Simulation summary

Q: What does r2SCAN+rVV10 give for the (110) surface of W3Cr (Fm-3m) (4.4 Å film) (remark: doubtful: it includes the strain energy of another functional's geometry)?
A: The γ_surf is 3.6 J/m^2.

Task: estimate the DFT (PBEsol) result for a Nb dopant on a W site (site 2 of 2) in W3Cr2N5 (tungsten chromium nitride) (P-6m2) (1 in 12).
Answer: density of states within about 0.4 eV of the Fermi energy 0.650 states/eV per atom

Task: estimate the r2SCAN meta-GGA result for neutral antisite vanadium on the Ti sublattice (site 2 of 2) in Ti3V2C5 (titanium vanadium carbide) (C2/m) (30-atom cell).
Answer: mean radial shift ⟨Δr⟩ of the defect's first neighbours (negative if inward) -0.029 Å and largest displacement of a host atom 0.032 Å

Task: estimate the DFT (PBEsol) result for VW (P4/nmm).
Answer: density of states within about 0.2 eV of the Fermi energy 0.832 states/eV per atom and mean Fermi velocity ⟨vF⟩ 5.247 10⁵ m/s

Task: estimate the optB88-vdW result for the (010) surface of Ba-Au-Cu compound Ba3Au4Cu2 (C2/m) (6.9 Å film) (remark: doubtful: it includes the strain energy of another functional's geometry).
Answer: γ_surf 1.0 J/m^2

Q: What does r2SCAN meta-GGA give for the (100) surface of Pd-Au-Ag compound Pd4Au4Ag (I4/mmm) (4.2 Å film)?
A: The average nearest-neighbor distance is 2.754 Å, the vertical distance between the film's topmost and bottommost nuclei is 2.814 Å and the minimum interatomic distance is 2.598 Å.

Task: estimate the vdW-DF2 result for Mo substituting for Ti in Ti3IrPdIn3 (P-6) (1 in 9).
Answer: density of states within about 0.4 eV of the Fermi energy 0.738 states/eV per atom

Task: estimate the rMS-RPBEl result for the Mn-Al compound MnAl2 (Cmcm) (remark: not the ground state).
Answer: density of states within about 0.4 eV of the Fermi energy 0.454 states/eV per atom, spin polarization around the Fermi energy -37.08 % and largest atomic spin magnetic moment 2.347 μB

Task: estimate the r2SCAN meta-GGA result for a Si dopant on a C site in antiperovskite Ni3ZnC (1 in 8).
Answer: lattice parameter a 3.771 Å, average of the 6 shortest interatomic distances from the doping site 2.196 Å and atomic volume change ΔΩ/Ω0 2.699 %

Q: What does BEEF-vdW give for a vanadium dopant on a Fe site in Mn-Fe-Al compound MnFe2Al (I4/mmm) (1 in 16) (remark: doubtful: the moment doesn't fit the electron count, so bands are partly filled on this k-mesh)?
A: The total magnetization of the cell is 2.092 μB and the largest atomic spin magnetic moment is 2.223 μB.

Task: estimate the HSE06 hybrid DFT result for CaTl2Br4 (calcium thallium bromide) (P-1).
Answer: calculated maximum bandgap in the neighbourhood of the Fermi energy 4.005 eV and calculated HOMO-LUMO energy gap ΔEHL 4.005 eV

Task: estimate the r2SCAN meta-GGA result for BaIrO4 (barium iridium oxide) (C2/c).
Answer: average volume per atom 16 A^3/atom

Task: estimate the vdW-DF3-opt2 result for LiScIrSb (lithium scandium iridium antimonide) (F-43m).
Answer: hole effective mass (harmonic mean over directions) 0.317 m₀

Q: What does SCAN+rVV10 give for an isolated sheet of CaTlTeI (R3m) (2 layers) (remark: doubtful)?
A: The ionization potential (IP) is 6.1 eV.

Q: What does r2SCAN+SOC give for a neutral Hf vacancy (site 2 of 2) in Hf2TiNbN4 (hafnium titanium niobium nitride) (I-4m2) (32-atom cell)?
A: The density of states within about 0.4 eV of the Fermi energy is 0.344 states/eV per atom.

Task: estimate the HSE06 hybrid DFT result for a Sn dopant on a Ge site (9-fold site) in BaPd6Ge4 (barium palladium germanide) (P-6m2) (1 in 12).
Answer: density of states within about 0.4 eV of the Fermi energy 0.345 states/eV per atom

Task: estimate the DFT (PBEsol) result for neutral Li at an interstitial site in BeCdSe2 (beryllium cadmium selenide) (I-42d) (32-atom cell, from the pure elements).
Answer: formation energy 0.8 eV

Q: What does optPBE-vdW give for the (100) surface of W-Co-Ni compound WCo2Ni (I-4m2) (3.5 Å film) (remark: doubtful)?
A: The workfunction is 4.9 eV.

Q: What does DFT (PBEsol) give for SrMg2SbBi (Cm)?
A: The average volume per atom is 30 A^3/atom.

Task: estimate the PBEsol+DMFT result for a (001)-oriented film of Ni-Cu compound NiCu (about 12 Å thick).
Answer: largest local d moment surviving at long times in the paramagnet 0.713 μB, maximum instantaneous local moment of a d shell 1.022 μB and QP mass enhancement 4.106

Task: estimate the WC result for the Ir-Zn-In compound IrZnIn2 (P63/mmc).
Answer: density of states within about 0.4 eV of the Fermi energy 0.242 states/eV per atom

Task: estimate the DFT (PBEsol) result for the (11-20) surface of Rh-Cu-Al compound RhCu2Al3 (P-3m1) (8.4 Å film).
Answer: γ_surf 1.5 J/m^2

Q: What does PET-OMAD-S (machine-learned potential) give for the Zr-Cd compound ZrCd (P4/nmm)?
A: The average volume per atom is 21 A^3/atom.

Task: estimate the r2SCAN meta-GGA result for the (11-20) surface of Ni-Ag-Sn compound Ni3Ag3Sn2 (R-3m) (4.3 Å film).
Answer: γ_surf 1.0 J/m^2